WTaTe3S, nanosheet by DFT (r2SCAN) (remark: doubtful) -> vacuum work function 5.21 eV
NbW2S4Se2 [Cm, #8], nanosheet, 2 layers by PBE+D3(BJ) -> vacuum work function 5.61 eV